Calculated properties

| formula | case | theory | remark | quadrupole coupling C_Q of ¹⁷O [MHz] |
|---|---|---|---|---|
| amorphous InGaZnO4 | O atom (bonded to 2 In and 2 Zn; 3.12 Å from the defect) at interstitial H (charge +1; as a hydroxyl; nearest metals Ga at 2.3 Å, Zn at 2.4 Å, Zn at 2.6 Å, In at 2.8 Å and In at 2.8 Å) | HSE06 on r2SCAN geometries | such values missed their lab check; a learned potential made the glass; includes a lasting rearrangement of the glass; the sign means little, as η is near 1 | 3.39 |